1. MgO (Fm-3m), Ni on Mg's site, net spin 1 μB at charge +1 and 2 μB at charge 0: HSE06 (remark: such values missed their lab check) PL band width W(0 K) for electron capture by the +1 state 0.80 eV